Computed values

[PBEsol] In2Te (R-3m, rhombohedral) (remark: without LO-TO splitting): highest phonon wavenumber at q = 0 (without LO–TO splitting) = 124 cm⁻¹
[PBEsol] ordered Sn0.375Ge0.625 (P-4m2, tetragonal), ε_biax = +1.5% in the (110) plane (remark: without LO-TO splitting): highest phonon wavenumber at q = 0 (without LO–TO splitting) = 245 cm⁻¹